Compound & Space group & Functional & Result \\
\hline
Sc3IrAg2 & Cmmm & DFT (r2SCAN) & mean Sc Bader volume 11.1 Å³; mean Ir Bader volume 28.3 Å³; mean Ag Bader volume 25.4 Å³ \\
Ta$_{3}$WSe$_{8}$ & Cm & r2SCAN+rVV10 & average volume per atom 21.8 Å³ per atom \\